Calculated properties

According to DFT-r2SCAN, a (110) film of MgZrZn$_2$ (~12 Å thick, outermost Mg replaced by Ag) has an electronic density of states near the Fermi level (within about 0.2 eV) of 0.543 states/eV per atom.

At the DFT-PBEsol level, the (010) orthorhombic NbCoAl surface (No. 62) (thickness t = 3.9 Å) shows an E$_{vac}$ − E$_F$ of 4.62 eV.

According to DFT-r2SCAN, the (110) tetragonal HfTaMn$_2$ surface (No. 123) (thickness t = 6.5 Å) (remark: doubtful) has an E$_{vac}$ − E$_F$ of 4.45 eV.

At the MACE-MPA-0 (machine-learned potential) level, tetragonal Ba$_4$SbTe$_2$Br (No. 139) shows a lowest Γ-point phonon frequency excluding acoustic modes (imaginary reported as negative) of 40.63 cm⁻¹.